Computed values

When an ordered monolayer of the amine C18H39N (R-NH2 → RNH2*, R = octadecyl) on pristine (100) face of TiN (areal density 3.2 nm⁻², 2-molecule supercell) is calculated with rev-vdW-DF2, the number of tail bonds in the gauche conformation is 0 per cell, the mean number of adsorbate–substrate bonds is 1 per molecule and the average N–Ti bond length (molecule–surface) is 2.31 Å.
We ran rev-vdW-DF2 on solid Al2(NHtBu)2Cl4 (molecular crystal, SG P21/c, 2 f.u./primitive cell, hypothetical packing modeled on the Ga analog) and found that its mass density is 1.427 g/cm3, its lattice constant along the unique axis is 11.748 Å and its lowest Γ-point optical phonon wavenumber is 41 cm-1.
We ran r2SCAN+rVV10 on the reaction Si-CH3 + H2 → Si-H + CH4 of one molecule with one Si-CH3 bond in methylated silica glass (SiCOH) with three Si atoms for every two methyl groups (simulation cell Si27C18O45H54) (transition state for one representative 1.83 Å Si–C bond, attacked Si coordinated by 3 O and 1 C, leaving C by 3 H and 1 Si at 109°, 110° and 113° to that bond) (remark: the glass is a bond-switching model; other bonds change too) and found that its Bader charge on Si at the site of attack is 3.19 e, its Bader charge on the leaving C atom is -0.51 e, its AIM charge on the attacking hydrogen atom from the reactant molecule is -0.50 e and its net Bader charge on the transferring H is 0.11 e.
When a freestanding 1.07-nm-thick (0001)-oriented thin film of Ru [P63/mmc] (5 atomic layers thick, top surface covered by an ordered nitrogen overlayer at 7.9 atoms nm⁻²) is calculated with r2SCAN (remark: not checked against measurements), the energy of adsorption per nitrogen atom from 1/2 N2, negative when bound, neglecting zero-point vibrations is -0.73 eV.
We ran PBE0-D3(BJ)//ωB97X-D3(BJ) on an intermediate of the gas-phase protolysis Pt(MeCp)(CH3)3 + HCOOH → Pt(HCOO)(MeCp)(CH3)2 + CH4 (on the singlet surface, old Pt-C bond retained and new H-C bond formed, other reacting bonds absent) (remark: not checked against measurements) and found that its H(298 K) − ΣH(free reactants, 298 K) is 138.0 kJ mol⁻¹.
When L10 GaTi (no grain boundaries, completely diffuse surface scattering, orientation average) is calculated with RPBE + a Boltzmann size-effect model (remark: not checked against measurements; its bulk resistivity comes from a calculation that missed its lab check), the thin-film resistivity at 295 K and 5 nm thickness is 30.0 micro-ohm cm, the thin-film resistivity at 295 K and 10 nm thickness is 24.4 micro-ohm cm, the thin-film resistivity at 295 K and 20 nm thickness is 21.6 micro-ohm cm and the thin-film resistivity at 295 K and 50 nm thickness is 20.0 micro-ohm cm.
We ran a mean-field microkinetic model on rev-vdW-DF2 (worse than guessing on published processes) on thermal ALD of RhAl on Al/Rh-terminated RhAl(110) from Rh(C2H4)2Cp, then Al(CH3)3, then H2 (doses: 10 Pa for 2 s then 100 Pa for 10 s then 100 Pa for 10 s, with 5 s purges) (remark: this model missed its lab check; the model has no sink for the precursor's carbon, so any that stays limits growth; self-limited growth, off the film's composition, with solid C favoured; not yet steady) and found that its net Al deposition per ALD cycle at 100 °C is 0.00 atoms/nm² and its net Rh deposition per ALD cycle at 100 °C is 0.54 atoms/nm².
When one impact of a neutral 6.8 eV Xe atom on bare Pt(111) (incident at 45° from the normal, on a line that passes 0.44 Å from Pt at the top and 1.89 Å from Pt at the top, slab at 0 K, depths below the host's highest atom, negative above it) is calculated with r2SCAN molecular dynamics (remark: one trajectory, not a mean), the total kinetic energy of the slab atoms after 130.1 fs is 0.97 eV, the total kinetic energy of the slab atoms after 136.1 fs is 1.33 eV, the total kinetic energy of the slab atoms after 194.8 fs is 1.21 eV, the total kinetic energy of the slab atoms after 222.9 fs is 1.13 eV, the total kinetic energy of the slab atoms after 251 fs is 0.86 eV and the total kinetic energy of the slab atoms after 307.3 fs is 1.27 eV.
We ran r2SCAN on a Ga atom (bonded to 4 O; 3.02 Å from the defect) at interstitial H (charge +1; as a hydroxyl; nearest metals Ga at 2.4 Å, Ga at 2.5 Å, Zn at 2.7 Å, Ga at 3.0 Å and Ga at 3.1 Å) in InGaZnO4 in the amorphous state (remark: such values missed their lab check; a learned potential made the glass) and found that its ⁷¹Ga quadrupole coupling C_Q (eQV_zz/h) is 9.7 MHz and its electric-field-gradient (EFG) asymmetry η is 0.77.
When the gas-phase dissociative ionization e⁻ + In(OiPr)2 → In(OiPr)⁺ + OiPr + 2 e⁻ is calculated with B2GP-PLYP-D3(BJ)//ωB97X-D3(BJ) (remark: not checked against measurements), the 0 K thermochemical threshold energy is 9.52 eV.
We ran transition-state theory on optB88-vdW//r2SCAN+rVV10 on the reaction Hf(NMe2)4 → C8H23HfN4* + H* (by C-H scission; Hf(NMe2)4 = tetrakis(dimethylamido)hafnium) at a full inhibitor layer of iodoethane (bound by EtI → C2H5* + I*; 2.7 per nm²) on Cu (111), bare (1.48 nm² periodic slab, gas held at 10 Pa) (remark: not checked against measurements; the inhibitors move aside, over an unknown barrier; with estimated vibrations) and found that its kB T² d ln k/dT for the reaction from the adsorbed state at 250 °C is 0.90 eV, its log10[k(250 °C)/s⁻¹] for the adsorbed precursor state reacting is 1.3 and its lg of the reactive collision probability at the surface at 250 °C is -10.4.
We ran HSE06 on a Mo vacancy in a stack of amorphous Al2O3 between Mo(110) electrodes (electrode surface layer at interface 1, local coordination 3×Al + 10×Mo, areal concentration 8.9×10¹³ cm⁻²) (remark: one site in one model; the defect moves or rebonds away from this site; includes a wider rearrangement of the stack; only its sign was checked against measurements) and found that its change in n-type Schottky barrier height, ΔSBH_n (positive with rising EWF) is 0.49 eV.
We ran B3LYP-D4/C-PCM on the third transition state in the aqueous cleavage of the Si-Si bond of Si(OH)F-Si on an edge of a ten-atom cage cut from silicon and capped with H, as on a (100) face (a cluster model of silicon) by F⁻ (3 further explicit waters, etchant at 1 mol/L, associative path; at this point: H transfer) and found that its interatomic distance r(Si-Si) for the bond to the departing group is 4.139 Å and its imaginary-mode frequency νi (magnitude) is 685 cm-1.
When O-site vacancy in 1:2 In:Zn amorphous oxide (cation atomic ratio) is calculated with HISS + transition-state theory with r2SCAN prefactors (remark: a learned potential made the glass; not checked against measurements), the standard deviation over samples of Ea for defect diffusion, charge state +2, T from 100 to 400 °C is 0.18 eV.
When the gas-phase reaction BMe2(nPr) → BHMe2 + propene is calculated with ωB97M(2)//PBE0-D3(BJ) (remark: not checked against measurements), the reaction enthalpy change, ΔH_rxn (298 K) is 127.4 kJ mol⁻¹.
We ran ωB97X-D3(BJ) on gaseous MgF(NH2)⁺ (doublet, cation of: amidofluoromagnesium) and found that its magnesium–fluorine distance is 1.720 Å, its magnesium–nitrogen distance is 2.087 Å and its θ(F–Mg–N) is 179 °.